1. SnSi5 (#156), -0.5% (0001) biaxial strain: mBJ calculated band gap E_g 0.53 eV
2. Li2SiO3 (Cmc21): HSE06@PBE calculated band gap E_g 7.07 eV
3. ordered AlAs0.5Sb0.5 (#156), -1% (0001) biaxial strain: B3PW91 calculated band gap E_g 1.43 eV
4. ZnSn2O3, sheet: r²SCAN+rVV10 calculated band gap E_g 2.39 eV
5. KMgLaH6 (#156): HSE06 hybrid DFT calculated band gap E_g 3.73 eV
6. ZrMoC2 (#166), -1.2% uniaxial strain parallel to [0001]: DFT-LDA calculated band gap E_g 0.00 eV
7. MoTe2, two-dimensional (2D) nanosheet: HSE06 hybrid DFT calculated band gap E_g 1.53 eV
8. BaSnZr2O6 (#25), +1% (001) biaxial strain: r2SCAN meta-GGA calculated band gap E_g 3.11 eV
9. AgBiPCl (#31), -0.75% uniaxial strain parallel to [100]: rev-vdW-DF2 calculated band gap E_g 0.57 eV
10. Y2Ge2O5 (P-3m1): PBEsol0 calculated band gap E_g 2.05 eV
11. ordered CaZr0.5Ti0.5O3 (#38): DFT (PBE) calculated band gap E_g 3.03 eV
12. MoNi3 (Pmmn), +2.25% shear strain between [010] and [001]: DFT (PBE) calculated band gap E_g 0.00 eV
13. CaC2-type BaO2, under +1.8% shear between [001] and [100]: PBE0@PBE calculated band gap E_g 4.75 eV
14. AlCo3 (#187), fixed FeCo3 cell: DFT (PBE) calculated band gap E_g 0.00 eV
15. Ge (#206), +3% biaxial strain in (110), no Poisson relaxation: DFT (PBEsol) calculated band gap E_g 0.00 eV
16. NaZnCO3F (#187), under 4 GPa pressure: r2SCAN meta-GGA calculated band gap E_g 3.04 eV